Simulation summary

crystal & symmetry & case & theory & remark & result & measured \\
\hline
Ca2Ge2Se3Te3 & Cm & - & DFT-PBEsol & - & mean atomic volume 27.7 Å³/atom & - \\
Ba$_2$SrSi$_6$(010) slab & C2/m & 6.0 Å slab & DFT-PBEsol & - & work function φ 3.44 eV & - \\
InGaSTe & - & two-dimensional (2D) nanosheet & DFT-PBE & doubtful & VBM depth below vacuum 5.21 eV & - \\
SnPtSe$_4$ & C2/m & two-dimensional (2D) nanosheet, 1-layer & MACE-MPA-0 (machine-learned potential) & doubtful: it includes the strain energy of another functional's geometry & formation enthalpy -0.35 eV/atom & - \\
CuZnSn(110) slab & Fmmm & 9.1 Å slab & DFT-PBE & - & work function φ 4.26 eV & - \\
FeScO3 & R32 & neutral O vacancy (next to 2 Fe), 40-atom cell, from the pure elements & DFT-r2SCAN & doubtful: it includes the strain energy of another functional's geometry & energy of formation 4.97 eV & - \\
Zr$_3$RuW$_2$Si$_3$(010) slab & Amm2 & 18.3 Å slab & DFT-r2SCAN & - & mean density of states in a window of roughly ±0.2 eV centred on E$_F$ 0.605 states/eV per atom & - \\
PtCu4Al2 & R3m & Cd substituting for Cu (next to 3 Al, 6 Cu and 3 Pt), 25% Cd & DFT-PBEsol & - & mean density of states in a window of roughly ±0.4 eV centred on E$_F$ 0.363 states/eV per atom & - \\
Sc$_3$InN$_4$ & Pmmm & In-site Al (Al$_\text{In}$), 1/4 substitution & DFT-PBE & - & energy of substitution -2.68 eV & - \\
CrOCl & Pmmn & sheet, 1 layer & HSEsol & - & VBM depth below vacuum 7.62 eV & - \\
BaCa$_2$S$_3$(11$\bar{2}$0) slab & P$\bar{3}$m1 & 8.3 Å slab & HSE06@PBE & - & VBM depth below vacuum 4.92 eV & - \\
calcium hexaboride (CaB$_6$) & Pm$\bar{3}$m & (110) surface, 11.7 Å slab & DFT (LDA) & doubtful: it includes the strain energy of another functional's geometry & specific surface energy 3.23 J m⁻² & - \\
InAlN$_2$(010) slab & Pmc2$_1$ & 11.6 Å slab & PBE0@PBE & - & computed minimum direct energy gap 2.754 eV & Al0.5In0.5N (alloy, wurtzite, P63mc): optical gap = 2.56 eV (film, sputtered on sapphire, degenerate n-type 10^20-10^21 cm-3, Burstein-Moss shifted) \\
MgZn$_2$O$_3$ & P31m & neutral Zn monovacancy (V$_\text{Zn}$) (site 2 of 2), 36-atom cell, μ$_i$ = μ$_i$(pure element) & DFT-PBE & doubtful: it includes the strain energy of another functional's geometry & energy of formation 6.15 eV & - \\
B1 magnesium sulfide(110) slab & - & 7.3 Å slab & DFT-PBEsol & - & average distance from each atom to its closest neighbor 2.453 Å; vertical distance between the film's topmost and bottommost nuclei 5.691 Å; shortest interatomic distance 2.430 Å & - \\
TiW$_3$Fe$_8$ & P3m1 & - & DFT (LDA) & - & mean density of states in a window of roughly ±0.4 eV centred on E$_F$ 1.369 states/eV per atom & - \\
AlB2-type NbB2 & P6/mmm & Zr substituting for Nb, 1 in 8 & MACE-MPA-0 (machine-learned potential) & - & energy of substitution -0.92 eV & - \\
B1 magnesium oxide(001) slab & - & 10.5 Å slab & vdW-DF-cx & - & computed minimum direct energy gap 3.836 eV & bulk MgO (Fm-3m): band gap = 7.7 eV (approximate) \\
PdNi$_3$Si$_4$ & Pm & Ni-site Zn (Zn$_\text{Ni}$) (site 3 of 3), doped with 8.33% zinc & vdW-DF-cx & - & mean density of states in a window of roughly ±0.4 eV centred on E$_F$ 0.306 states/eV per atom & - \\
selenium (Se) & Pbam & S at a substitutional site (S$_\text{Se}$), 1/32 substitution & DFT-PBE & - & energy of substitution 0.40 eV & - \\
SrPd$_5$ & P6/mmm & Sr-site La (La$_\text{Sr}$), doped with 16.7% lanthanum & BLYP & - & mean density of states in a window of roughly ±0.4 eV centred on E$_F$ 0.809 states/eV per atom & - \\
bcc chromium & - & - & DFT-PBEsol & - & mean density of states in a window of roughly ±0.2 eV centred on E$_F$ 0.680 states/eV per atom; avg. Fermi velocity v$_F$ 5.373 10⁵ m/s & - \\
InAl4P3As2 & Cm & - & DFT-PBE & doubtful & hole effective mass m$_h$* harmonically averaged over directions 0.443 m_0 & - \\
Y$_2$In$_2$AlN$_5$ & Imm2 & - & SevenNet-l3i5 (machine-learned potential) & - & frequency of the highest optical mode at Γ in the computed cell 623.1 cm^-1 & - \\